Simulation summary

Compound & Symmetry & Case & Method & Remark & Result \\
\hline
gold at the coincidence-lattice interface between the (111) face of Cu and the (0001) face of Ru & - & area per solute 0.72 nm², surface cell ratio 13:12, relative rotation 16.1°, residual Ru strain -2.7% / -2.7% & RPBE & the same calculation in r2SCAN missed its lab check; an idealized interface, with no sites tried inside the Ru; the conductor would break within itself first & Rice-Wang change in the work of separation per solute atom (negative if embrittling) (solute on the Ru fracture surface) -0.10 eV \\
a-Si$_3$N$_4$ surface bearing 4.3 NH$_2$ groups and 4.3 NH groups per nm² & - & reaction N-H* + Ru(tmm)(CO)3 → N-Ru(CO)3(tmm·H)* (Ru(tmm)(CO)3 = tricarbonyl(trimethylenemethane)ruthenium) at a full inhibitor layer of methanesulfonic acid (bound by MeSO3H + NH2* → CH3SO3* + NH3; 3.4 per nm²), less one molecule per cell,, A = 1.16 nm², P = 10 Pa & transition-state theory on rev-vdW-DF2//r²SCAN+rVV10 & not checked against measurements; its edge-sharing tetrahedra may be unusually reactive; one patch of a glass that a learned potential made; the product can fall back, so it assumes a further step that takes 1 s; the slab has a lower form; with estimated vibrations & log10 of the net rate per site in s⁻¹, ignoring competing reactions (150 °C) -24.7; log10 of the net rate per site in s⁻¹, ignoring competing reactions (250 °C) -22.6; log10 of the net rate per site in s⁻¹, ignoring competing reactions (350 °C) -21.1 \\
amorphous SiO2 with 1.4 free OH per nm² & - & ligand transfer O* + SF4 → O-SF3* + F*, which hands F to a top Si atom (originally bonded to 4 O), 1.45 nm² cell & transition-state theory on ωB97M-V//r²SCAN+rVV10 & not checked against measurements; one patch of a glass that a learned potential made; the site is in a strained three-membered ring; the surface is metastable, as it has a lower form & log10 of the rate of crossing the barrier in s⁻¹ (from the gas at 1 Torr, per free site, 150 °C) -1.0; log10 of the rate of crossing the barrier in s⁻¹ (from the gas at 1 Torr, per free site, 250 °C) -0.8; log10 of the rate of crossing the barrier in s⁻¹ (from the gas at 1 Torr, per free site, 350 °C) -0.6; log10 of the rate constant of crossing the barrier in s⁻¹ (from the adsorbed state, 150 °C) 5.0; log10 of the rate constant of crossing the barrier in s⁻¹ (from the adsorbed state, 250 °C) 6.2; log10 of the rate constant of crossing the barrier in s⁻¹ (from the adsorbed state, 350 °C) 7.0 \\
product complex of the gas-phase protolysis Rh(CH2CHCH2)3 + (CH3)3CNH2 → Rh((CH3)3CNH)(CH2CHCH2)2 + CH3CHCH2 & - & singlet state & ωB97X-D3(BJ) & - & H-C distance (bond that the reaction forms) 1.10 Å; H-C Mayer bond order (bond that the reaction forms) 0.96 \\
fluorinated β-Ga$_2$O$_3$(010) with 11.6 F/nm² & - & reaction Ga(acac)3* → Ga vacancy + Ga(acac)3(g) at a top Ga atom (originally bonded to 3 F and 2 O), 1.37 nm² supercell & RPBE//r²SCAN+rVV10 & not checked against measurements; a state may be metastable; crowded by its periodic images; the surface is metastable, as it has a lower form & desorption energy of the etch product -0.97 eV \\
bare TiSi$_2$ (C54) (001) & - & reaction Ru(tmm)(CO)3 → Ru(tmm)(CO)2* + CO* (Ru(tmm)(CO)3 = tricarbonyl(trimethylenemethane)ruthenium) at a full inhibitor layer of 3-hexyne (bound by hexyne → C6H9* + H*; 2.6 per nm²), less one molecule per cell,, surface cell area 1.57 nm² & r²SCAN+rVV10 & not checked against measurements; other bonds change too; the slab has a lower form & reaction energy (from the separated reactants to the adsorbed products) -1.50 eV \\
wurtzite zinc oxide & - & point defect $\mathrm{In_{Zn}}$, +1 charge state, excluding phonon scattering by free carriers, isotropic average & HSE06 (partly with r²SCAN force constants) + T-matrix and Boltzmann transport & the same calculation in r2SCAN missed its lab check on dopants that give free carriers; the defect's scattering is probably a little low & lattice thermal conductivity at 300 K (1e17 defects/cm³) 54.1 W/(m K); lattice thermal conductivity at 300 K (1e18 defects/cm³) 53.9 W/(m K); lattice thermal conductivity at 300 K (1e19 defects/cm³) 52.1 W/(m K); lattice thermal conductivity at 300 K (1e20 defects/cm³) 42.0 W/(m K); lattice thermal conductivity at 300 K (1e21 defects/cm³) 21.8 W/(m K) \\
V$_3$CP & Cmcm, no. 63 & DFT-r2SCAN optimised structure, a$_0$ < c$_0$ < b$_0$ & r2SCAN & - & product ρλ of resistivity and mean free path (constant mean free path, along a) 10.4 ×10⁻¹⁶ Ω m²; product ρλ of resistivity and mean free path (constant mean free path, along b) 20.8 ×10⁻¹⁶ Ω m²; product ρλ of resistivity and mean free path (constant mean free path, along c) 8.49 ×10⁻¹⁶ Ω m²; product ρλ of resistivity and mean free path (constant mean free path, from the conductivity's mean over directions) 11.5 ×10⁻¹⁶ Ω m² \\
SiO2 on Si0.75Ge0.25(110) strained to Si & - & Si atom (bonded to 1 O at 1.88 Å and 3 Si at 2.33 to 2.37 Å; 2.5 Å from the defect's centre; 0.7 Å into the Si0.75Ge0.25 from the interface) at interstitial H (charge +1; 1.3 Å into the amorphous SiO2 from the interface) in a stack & PBEsol ΔSCF on HSE06 geometries & atoms' shifts narrowly missed their lab check; one small model of the interface; the frozen core made Si's shifts 12% too large in test molecules & core-level Si 2p binding-energy shift (relative to the mean line inside the Si0.75Ge0.25 without the defect) 1.24 eV; initial-state part of the Si 2p shift (relative to the mean line inside the Si0.75Ge0.25 without the defect) 1.20 eV; final-state (screening) part of the Si 2p shift (relative to the mean line inside the Si0.75Ge0.25 without the defect) 0.04 eV \\
Rh$_2$B & Pnma, no. 62 & - & optB88-vdW//rev-vdW-DF2 & not checked against measurements & harmonic enthalpy of formation at 298 K -0.192 eV/atom \\
amorphous sp²-bonded BN & - & one Ar atom, at one cell's lowest site, centred 2.85 Å from the nearest atom of the undisturbed glass, closest contact Ar to B 3.09 Å & PBE0-D3(BJ) on r²SCAN+rVV10 geometries & not checked against measurements; the glass is a bond-switching model; bonds of the glass change; counted from a lower form of the glass & solution energy (from the free gas, negative if bound) -0.14 eV \\
H interstitial near the Si(001) interface with Si$_3$N$_4$ & - & bonded to 2 Si (charge +1) or 1 Si (charge -1), 7.2 Å into Si from interface 1 & HISS & one site in one model; the same calculation in HSE06 missed its lab check & effective correlation energy U (charge 0) -0.21 eV \\